Crystal  System  Method  Remark  Result
HCOOH adsorbed on hydroxylated monoclinic HfO$_2$($\bar{1}$11), with 2.3 terminal OH, 2.3 bridging OH and 2.3 H$_2$O per nm²  molecular adsorbate, areal density 0.76 nm⁻²  r²SCAN+rVV10  at best metastable, as a reacted form is lower in r2SCAN+rVV10  sum of the net atomic Bader charges over the adsorbate -0.05 e; ΔE$_{vac}$ on adsorption -0.21 eV
Ru(acac)(CO)$_2$(ads) on Ru(0001)  acac: acetylacetonate  rev-vdW-DF2  -  Bader net charge Q$_{ads}$ -1.09 e; work function change upon adsorption at one adsorbate per 1.59 nm² -0.27 eV; top harmonic vibrational frequency of the adsorbed species 3028 cm^-1
CH$_2$/RuAl(110) adsorption system with a bare substrate  molecular adsorbate, areal density 1.00 nm⁻²  r²SCAN+rVV10  -  sum of the net atomic Bader charges over the adsorbate -0.67 e; adsorbate-induced work-function shift, Δφ -0.14 eV; size of the Hirshfeld-partitioned spin moment on the adsorbed species 0.00 μB
CH$_4$ on an a-SiO$_2$ slab with a surface density of 4.1 F per nm²  molecular adsorbate, areal density 0.69 nm⁻²  r²SCAN+rVV10  one small patch, and a learned potential made the glass; the surface is metastable, as it has a lower form  sum of the net atomic Bader charges over the adsorbate 0.01 e; ΔE$_{vac}$ on adsorption -0.01 eV
HCl adsorbed on Pt(111), with a quarter layer of O in fcc hollows (2×2)  coverage 0.94 per nm², intact  r²SCAN+rVV10  at best metastable, as a reacted form is lower in r2SCAN+rVV10  sum of the net atomic Bader charges over the adsorbate 0.10 e; adsorbate-induced work-function shift, Δφ -0.33 eV
Mo(cyclo[CCHCHCHCHCH]) adsorbed on Mo(111)  -  rev-vdW-DF2  -  Bader net charge Q$_{ads}$ -1.03 e; work function change upon adsorption at one adsorbate per 1.2 nm² -0.30 eV; top harmonic vibrational frequency of the adsorbed species 3067 cm^-1
Pt(MeCp)Me3 adsorbed on bare C54-TiSi2(001)  coverage 0.64 per nm², intact  r²SCAN+rVV10  partly dissociated, with a bond stretched by over 18%; the thin slab distorts; the surface is metastable, as it has a lower form; at best metastable, as a reacted form is lower in r2SCAN+rVV10  sum of the net atomic Bader charges over the adsorbate -1.40 e; adsorbate-induced work-function shift, Δφ -0.17 eV
BF$_3$ adsorbed on hydroxylated m-ZrO$_2$($\bar{1}$11), 4.5 bridging OH nm⁻²  molecular adsorbate, areal density 0.75 nm⁻²  r²SCAN+rVV10  a bond of the surface opens  sum of the net atomic Bader charges over the adsorbate -0.06 e; ΔE$_{vac}$ on adsorption 0.32 eV